Sr3PdO4 (space group Pmm2) | r2SCAN | bulk elastic modulus: 100 GPa
La6InHf10Se6S20 (space group C2/m) | r2SCAN | bulk elastic modulus: 34 GPa
MoAs$_{23}$Te$_{12}$Se$_{24}$ (space group Pm, #6) | r2SCAN+rVV10 | bulk elastic modulus: 27 GPa
Ti$_{10}$Si$_{3}$B$_{17}$ (space group Cmcm, #63) | r2SCAN | bulk elastic modulus: 232 GPa